Calculated properties

## Zr$_5$S$_8$ (R$\bar{3}$m, no. 166), chlorine-for-sulfur substitution (Cl$_{\mathrm{S}}$) (4-fold site), 1 of 32 replaced
BEEF-vdW results
remark: doubtful: it includes the strain energy of another functional's geometry
substitution energy E$_{sub}$: 0.1 eV

## Ta3W3Mo (R3m), Cr substituting for Mo, 1 in 4
HSEsol results
DOS within ~0.4 eV of E$_F$: 0.511 states/eV per atom

## Hf$_3$N$_2$(10$\bar{1}$1) slab (R$\bar{3}$c, no. 167), thickness t = 6.8 Å
SevenNet-l3i5 (machine-learned potential) results
surface energy γ: 1.4 J m⁻²

## Ir3PtCu4 (C2/m), Mn substituting for Cu (next to 6 Cu and 6 Ir), 1 in 16
PET-OMat-S (machine-learned potential) results
substitution energy E$_{sub}$: -0.8 eV

## V$_3$MnIr$_4$ (Cmmm, no. 65), cobalt-for-iridium substitution (Co$_{\mathrm{Ir}}$) (site 2 of 2), 1 of 16 replaced
DFT-PBEsol results
remark: doubtful
substitution energy E$_{sub}$: 0.6 eV

## LuVO$_4$(001) slab (P2/c, no. 13), thickness t = 7.6 Å
DFT-PBEsol results
electron affinity (EA): 4.9 eV

## CuMoO4-III (P-1), (100) surface, 9.3 Å film
DFT-r2SCAN results
remark: not the ground state
surface energy γ: 2.6 J m⁻²

## AgCa<sub>2</sub>N (Cmcm), neutral Ag<sub>i</sub> defect, 32-atom simulation cell, with respect to the elemental phases
PET-MAD-S 1.6 (machine-learned potential) results
E$_{form}$: 0.3 eV

## IrAl6Si2 (P-62m), (10-10) surface, 5.8 Å film
DFT-HSE06 results
DOS within ~0.2 eV of E$_F$: 0.224 states/eV per atom

## CaFAt, antimony-for-calcium substitution (Sb$_{\mathrm{Ca}}$) in a sheet, 1 of 8 replaced
GAM results
net spin magnetization integrated over the cell: 1 Bohr magnetons
maximum local spin moment: 0.345 Bohr magnetons

## La$_2$PTe (R3m, no. 160)
DFT (LDA) results
DOS within ~0.4 eV of E$_F$: 0.517 states/eV per atom

## La$_3$Ru$_2$Zn$_9$ (C2/m, no. 12), strontium-for-lanthanum substitution (Sr$_{\mathrm{La}}$) (17-fold site), 1 of 6 replaced
r²SCAN+D3(BJ) results
DOS within ~0.4 eV of E$_F$: 0.595 states/eV per atom

## Ag$_3$Ga$_2$AlSeS$_5$ (P1, no. 1)
PET-OMat-S+D3(BJ) (machine-learned potential) results
transverse elastic wave velocity in the polycrystal: 1.918 km/s
θ$_D$^el: 231.4 K

## InSbSSe$_2$, neutral antisite selenium on the indium sublattice (Se$_{\mathrm{In}}$) in a sheet, supercell of 35 atoms
DFT-r2SCAN results
remark: doubtful
IP: 5.1 eV

## RhPd4Zn5 (P4/mmm), Cd substituting for Zn (site 1 of 3), 1 in 20
PET-OMat-S (machine-learned potential) results
substitution energy E$_{sub}$: 0.6 eV

## Ru$_2$B$_3$ (P6$_3$/mmc, no. 194), chlorine-for-boron substitution (Cl$_{\mathrm{B}}$) (6-fold site), 1 of 24 replaced
DFT-r2SCAN results
substitution energy E$_{sub}$: 5.7 eV

## NaTiIrSn (F-43m)
DFT-HSE06 results
unit-cell parameter a: 6.422 Å
crystallographic density D$_x$: 9.574 g/cm3
average nearest-neighbour interatomic distance: 2.781 Å
average distance from Na to its 8 nearest neighbors: 2.781 Å

## Rh2PtIn (I4/mmm)
DFT-r2SCAN results
formation enthalpy: -0.3 eV atom⁻¹

## Sr$_2$Au$_2$Bi (P4/mbm, no. 127), platinum-for-gold substitution (Pt$_{\mathrm{Au}}$), 1 of 12 replaced
r²SCAN-L results
remark: doubtful: it includes the strain energy of another functional's geometry
substitution energy E$_{sub}$: -0.1 eV

## Hf6PtP2 (P-62m)
DFT-PBEsol results
remark: without LO-TO splitting
maximum zone-center phonon frequency (no LO-TO splitting): 293 cm-1

## Zr$_3$ZnO(110) slab (Cmcm, no. 63), thickness t = 12.9 Å
HSE03 results
remark: doubtful: it includes the strain energy of another functional's geometry
surface energy γ: 1.9 J m⁻²

## Ni$_5$Cu$_4$(001) slab (I4/mmm, no. 139), thickness t = 3.5 Å
DFT-HSE06 results
remark: doubtful: the cells may be in different spin or electronic states, so their differences needn't come from the stated change
electron work function: 4.6 eV

## Hf$_2$Sn$_2$S$_5$Se$_3$ (Pm, no. 6), antimony-for-sulfur substitution (Sb$_{\mathrm{S}}$) (site 2 of 5), 1 of 10 replaced
r²SCAN+D3(BJ) results
substitution energy E$_{sub}$: 3.4 eV

## Zr$_2$V$_3$Pt (P6$_3$/mmc, no. 194)
DFT-PBEsol results
elastic tensor component C$_{33}$: 311.4 GPa
elastic tensor component C$_{44}$: 77.81 GPa
ν$_H$: 0.322
longitudinal sound speed in the polycrystalline material: 5.558 km/s
transverse elastic wave velocity in the polycrystal: 2.851 km/s
θ$_D$^el: 376.0 K